Simulation summary

IrSi<sub>3</sub>P<sub>3</sub> (space group P1) by r2SCAN shifted to the HSE06 gap => index of refraction at 38° to the b-axis for a wavelength of 589 nm 4.21, 589 nm refractive index for polarization 5° off the c-axis 4.88, refractive index at 589 nm for light polarized at 51° to a 4.92
Cu<sub>2</sub>Bi<sub>5</sub>K<sub>3</sub>S<sub>10</sub> (space group Pnnm) by r2SCAN+rVV10 shifted to the HSE06 gap => refractive index n along [100] at λ = 589 nm 3.11, refractive index n along [010] at λ = 589 nm 3.30, n<sub>c</sub>(589 nm) 3.37
MgPbGe<sub>2</sub>Cl<sub>8</sub> (space group P-1) by r2SCAN shifted to the HSE06 gap with spin–orbit coupling => refractive index at 589 nm for light polarized at 39° to a 2.02, index of refraction at 37° to the b-axis for a wavelength of 589 nm 2.07, 589 nm refractive index for polarization 20° off the c-axis 2.10
CsCrP2S7 (space group C2) by r2SCAN shifted to the HSE06 gap => RI (λ = 589 nm, ⊥ ab plane) 2.15, refractive index n along [010] at λ = 589 nm 2.33, refractive index n along [100] at λ = 589 nm 2.39
Sb2Te2S (space group Pnma) by r2SCAN shifted to the HSE06 gap with spin–orbit coupling => refractive index n along [100] at λ = 589 nm 5.01, refractive index n along [010] at λ = 589 nm 1.94, n<sub>c</sub>(589 nm) 4.10
PbNa<sub>2</sub>F<sub>6</sub> (space group P4<sub>2</sub>/mnm) by r2SCAN shifted to the HSE06 gap => n<sub>⊥c</sub> (λ = 589 nm) 1.46, n<sub>c</sub>(589 nm) 1.48
CsBiHgCl6 (space group P312) by r2SCAN+rVV10 shifted to the HSE06 gap => n<sub>⊥c</sub> (λ = 589 nm) 1.87, n<sub>c</sub>(589 nm) 1.85
IrPa<sub>3</sub>Cs<sub>2</sub>O<sub>12</sub> (space group C2/m) by r2SCAN shifted to the HSE06 gap => refractive index at 589 nm approximately along c* 2.06, refractive index n along [010] at λ = 589 nm 2.37, refractive index at 589 nm for light polarized at 6° to a 2.51
In<sub>3</sub>NaS<sub>5</sub> (space group Pbam) by r2SCAN shifted to the HSE06 gap => refractive index n along [100] at λ = 589 nm 2.78, refractive index n along [010] at λ = 589 nm 2.79, n<sub>c</sub>(589 nm) 2.75
K<sub>2</sub>H<sub>5</sub>F<sub>7</sub> (space group P2<sub>1</sub>/c) by r2SCAN shifted to the HSE06 gap => refractive index n along [010] at λ = 589 nm 1.33, n<sub>c</sub>(589 nm) 1.33, refractive index at 589 nm normal to the bc plane 1.35
NiSiO<sub>3</sub> (space group C2/c) by r2SCAN+U shifted to the HSE06 gap => refractive index at 589 nm for light polarized at 27° to a 1.73, refractive index n along [010] at λ = 589 nm 1.75, 589 nm refractive index for polarization 50° off the c-axis 1.78
SnZrSeS<sub>3</sub> (space group Pmn2<sub>1</sub>) by r2SCAN+rVV10 shifted to the HSE06 gap => refractive index n along [100] at λ = 589 nm 3.63, refractive index n along [010] at λ = 589 nm 3.51, n<sub>c</sub>(589 nm) 2.86
NiCr<sub>3</sub>O<sub>6</sub>H<sub>6</sub>Cl<sub>2</sub> (space group R-3m) by r2SCAN+U shifted to the HSE06 gap => n<sub>⊥c</sub> (λ = 589 nm) 1.79, n<sub>c</sub>(589 nm) 1.81
Al<sub>2</sub>MnO<sub>4</sub> (space group Imma) by r2SCAN+U shifted to the HSE06 gap => refractive index n along [100] at λ = 589 nm 1.82, refractive index n along [010] at λ = 589 nm 1.83, n<sub>c</sub>(589 nm) 1.81; vs experimental value: Al2MnO4 (spinel, Fd-3m): refractive index 1.848 (at 589 nm)
Cs2TlCl3 (space group R-3c) by r2SCAN+rVV10 shifted to the HSE06 gap => n<sub>⊥c</sub> (λ = 589 nm) 1.77, n<sub>c</sub>(589 nm) 1.82
MnSn<sub>2</sub>B<sub>2</sub>O<sub>6</sub> (space group C2/m) by r2SCAN+U+rVV10 shifted to the HSE06 gap => refractive index at 589 nm for light polarized at 37° to a 2.10, 589 nm refractive index for polarization 44° off the c-axis 2.17, refractive index n along [010] at λ = 589 nm 2.42
Bi<sub>2</sub>AcLi<sub>2</sub>Na (space group P-3m1) by r2SCAN+rVV10 shifted to the HSE06 gap => n<sub>⊥c</sub> (λ = 589 nm) 4.49, n<sub>c</sub>(589 nm) 3.83
V<sub>2</sub>O<sub>2</sub>BrCl (space group Pmm2) by r2SCAN+U+rVV10 shifted to the HSE06 gap => refractive index n along [100] at λ = 589 nm 2.16, refractive index n along [010] at λ = 589 nm 2.05, n<sub>c</sub>(589 nm) 2.07
PbOsF7 (space group P-1) by r2SCAN+rVV10 shifted to the HSE06 gap => refractive index at 589 nm for light polarized at 40° to a 1.80, refractive index at 589 nm nearly normal to the ac plane 1.82, 589 nm refractive index for polarization 29° off the c-axis 1.82
In3UBr7 (space group P1) by r2SCAN+U shifted to the HSE06 gap => 589 nm refractive index for polarization 37° off the c-axis 2.25, index of refraction at 34° to the b-axis for a wavelength of 589 nm 2.37, refractive index at 589 nm for light polarized at 39° to a 2.44
TiLi<sub>11</sub>P<sub>5</sub> (space group Cm) by r2SCAN shifted to the HSE06 gap => refractive index n along [010] at λ = 589 nm 3.25, refractive index at 589 nm for light polarized at 47° to a 3.35, 589 nm refractive index for polarization 18° off the c-axis 3.87
C<sub>13</sub>H<sub>12</sub>N<sub>4</sub>O (space group P-1) by r2SCAN+rVV10 shifted to the HSE06 gap => refractive index at 589 nm for light polarized at 17° to a 1.63, index of refraction at 27° to the b-axis for a wavelength of 589 nm 1.94, 589 nm refractive index for polarization 44° off the c-axis 2.16
GaIn<sub>2</sub>BiS<sub>6</sub> (space group C2/c) by r2SCAN+rVV10 shifted to the HSE06 gap => refractive index at 589 nm for light polarized at 38° to a 2.81, refractive index n along [010] at λ = 589 nm 2.88, 589 nm refractive index for polarization 16° off the c-axis 2.97
V<sub>2</sub>Te<sub>9</sub> (space group C2/c) by r2SCAN+rVV10 shifted to the HSE06 gap => refractive index at 589 nm for light polarized at 38° to a 3.80, 589 nm refractive index for polarization 41° off the c-axis 4.12, refractive index n along [010] at λ = 589 nm 3.96
Cs<sub>3</sub>BaP<sub>2</sub>O<sub>8</sub> (space group C2/m) by r2SCAN shifted to the HSE06 gap => refractive index n along [010] at λ = 589 nm 1.69, 589 nm refractive index for polarization 21° off the c-axis 1.77, refractive index at 589 nm for light polarized at 17° to a 2.02
ReO2 (space group Pbcn) by r2SCAN shifted to the HSE06 gap => refractive index n along [100] at λ = 589 nm 1.98, refractive index n along [010] at λ = 589 nm 2.74, n<sub>c</sub>(589 nm) 3.07
Na<sub>6</sub>TeO<sub>6</sub> (space group R-3) by r2SCAN shifted to the HSE06 gap => n<sub>⊥c</sub> (λ = 589 nm) 1.67, n<sub>c</sub>(589 nm) 1.72
Ce<sub>2</sub>SrBaO<sub>6</sub> (space group P2<sub>1</sub>/m) by r2SCAN shifted to the HSE06 gap => refractive index n along [010] at λ = 589 nm 2.09, 589 nm refractive index for polarization 23° off the c-axis 2.10, refractive index at 589 nm for light polarized at 23° to a 2.11
PaTl<sub>2</sub>KF<sub>8</sub> (space group I-4m2) by r2SCAN shifted to the HSE06 gap => n<sub>⊥c</sub> (λ = 589 nm) 1.71, n<sub>c</sub>(589 nm) 1.70
Ta<sub>2</sub>OTe<sub>4</sub>Br<sub>10</sub> (space group P-1) by r2SCAN+rVV10 shifted to the HSE06 gap => index of refraction at 37° to the b-axis for a wavelength of 589 nm 2.18, refractive index at 589 nm for light polarized at 23° to a 2.56, 589 nm refractive index for polarization 51° off the c-axis 2.90
Ni<sub>3</sub>Mn<sub>2</sub>NbP<sub>6</sub>O<sub>24</sub> (space group P1) by r2SCAN+U shifted to the HSE06 gap => refractive index at 589 nm for light polarized at 40° to a 1.05, 589 nm refractive index for polarization 48° off the c-axis 1.21, index of refraction at 54° to the b-axis for a wavelength of 589 nm 1.67
BiAg<sub>5</sub>Te<sub>4</sub> (space group Pmmn) by r2SCAN shifted to the HSE06 gap with spin–orbit coupling => refractive index n along [100] at λ = 589 nm 4.74, refractive index n along [010] at λ = 589 nm 3.84, n<sub>c</sub>(589 nm) 4.12